First-principles data

| Crystal | Space group | Case | Theory | Result |
|---|---|---|---|---|
| Ba$_{3}$Si$_{6}$O$_{12}$N$_{2}$ (10$\bar{1}$1) | P$\bar{3}$ | - | DFT-r2SCAN | surface energy 1.16 J m⁻² |
| SrDy2O4 | Pnma | - | PBE0 | E$_{f}$ -3.47 eV per atom |
| Fe2Co3Ga | P-3m1 | - | DFT-r2SCAN | bulk modulus B 206 GPa |
| paraelectric PbBi$_{2}$Nb$_{2}$O$_{9}$ (105) | - | - | DFT-r2SCAN | VBM depth below vacuum 6.60 eV |
| LiCrBr$_{4}$ | P2/m | - | r²SCAN+rVV10 | E$_{f}$ -1.28 eV per atom |
| NiBe$_{2}$ | Fddd | - | DFT-r2SCAN | root-mean-square Fermi speed ⟨v_F²⟩^(1/2) 5.98 10⁵ m/s |
| CaLa$_{2}$Sb$_{2}$ (001) | I4/mmm | - | r²SCAN+rVV10 | surface energy 0.53 J m⁻² |
| ZnGa$_{2}$GeN$_{4}$ | Pmn2$_{1}$ | - | r²SCAN+rVV10 | E$_{f}$ -0.56 eV per atom |
| Sr3Hf2O7 | Ccce | (010) surface | r²SCAN+rVV10 | VBM depth below vacuum 4.40 eV |
| TlCrO3 | Pnma | - | r²SCAN+U | calculated density 9.11 g/cm^3; decomposition energy (negative if stable) 50 meV atom⁻¹ |
| WOI$_{2}$Br (210) | P4$_{2}$/mnm | - | DFT-r2SCAN | surface energy 0.05 J m⁻² |
| Hg$_{3}$BeS$_{4}$ | I$\bar{4}$2m | - | rev-vdW-DF2 | magnetization M 0.00 μ_B/atom |